r²SCAN+rVV10 predicts that Si2H6 adsorbed on Si(100)-(2×1), with one NH2 and one H on each dimer, and every NH2 on the same side of the row (coverage 0.85 per nm², intact) (remark: at best metastable, as a reacted form is lower in r2SCAN+rVV10) has a shortest nonbonded distance from Si of the adsorbed species to N of the substrate surface of 3.30 angstrom, a largest Si-H bond length change, adsorbed minus free molecule of 0.006 angstrom and a largest Si-Si bond length change, adsorbed minus free molecule of 0.003 angstrom.